MgCd7SSe7 in P3m1; DFT (PBEsol); average electron effective mass: 0.08 m0